Calculated properties

* TiAu$_{3}$ [Pm$\bar{3}$m, #221]: MACE-MPA-0 (machine-learned potential) (remark: without LO-TO splitting) maximum zone-center phonon frequency (no LO-TO splitting) 117 cm-1
* NaLiS2 [P-6m2]: TPSS m$_{h}$* (harmonic average over directions) 0.895 m_e
* Sr$_{3}$Sc$_{2}$O$_{5}$S [P4/mmm, #123]: LDA (remark: doubtful) m$_{h}$* (harmonic average over directions) 0.942 m_e
* ordered In$_{0.2}$Ga$_{0.8}$Sb [R3m, #160], at 4.5 GPa: HSE06 average volume per atom 28 Å3/atom
* FrAu$_{2}$CuSe$_{2}$ [C2/m, #12], +2% uniaxial strain along [010]: r²SCAN longest Fr–neighbour distance in the first coordination sphere 4.649 Å
* ordered Na$_{0.5}$Rb$_{0.5}$BiSe$_{2}$ [C2, #5]: GGA-PBEsol average volume per atom 31 Å3/atom
* Nb5Ta [C2/m]: r²SCAN+SOC N(E) within ~0.2 eV of E$_{F}$ 1.423 states/eV per atom
* ordered Mg$_{0.25}$Cd$_{0.5}$Hg$_{0.25}$S [I$\bar{4}$2m, #121], -1% biaxial strain in the (001) plane: HSE06 computed lowest direct bandgap 2.194 eV
* 2H-VSe$_{2}$: LDA net magnetic moment μ 0.2 Bohr magnetons per atom
* ordered Sr$_{0.5}$Ca$_{0.5}$NbB$_{4}$ [Immm, #71]: r²SCAN+SOC average volume per atom 11 Å3/atom
* NiMoO$_{3}$ [R$\bar{3}$, #148], -1% biaxial strain in the (0001) plane: r²SCAN lowest zone-centre optic mode frequency (negative when imaginary) -198.7 cm-1
* ordered Hf$_{0.25}$Zr$_{0.75}$Cl$_{2}$ [R3m, #160]: rVV10 formation energy -1.8 eV/atom